Ti3NbAu2C2 (space group P3m1) | r2SCAN | net spin moment: 0.0 μB per atom
BiPO4 (space group I-42m) | r2SCAN | net spin moment: 0.0 μB per atom
Cs2SnICl3 (space group Aem2, orthorhombic) | r2SCAN+rVV10 | net spin moment: 0.0 μB per atom
YCuTe2 (space group P6_3mc, hexagonal) | r2SCAN+rVV10 | net spin moment: 0.0 μB per atom
dibarium nitride (space group R-3m, rhombohedral) | r2SCAN+rVV10 | net spin moment: 0.0 μB per atom
LiSrPb (space group P-6m2) | r2SCAN | net spin moment: 0.0 μB per atom
SrPdIn4 (space group Cmcm) | r2SCAN | net spin moment: 0.0 μB per atom
Rb2Te2 (space group Immm) | r2SCAN+rVV10 | net spin moment: 0.0 μB per atom
Y2GeB2 (space group Cmmm, orthorhombic) | r2SCAN | net spin moment: 0.0 μB per atom
Li2BeSe2 (space group Ibam) | r2SCAN+rVV10 | net spin moment: 0.0 μB per atom
YMgPd2 (space group Fm-3m, cubic) | r2SCAN | net spin moment: 0.0 μB per atom
La2Ga2Te (space group P6_3/mmc, hexagonal) | r2SCAN+rVV10 | net spin moment: 0.0 μB per atom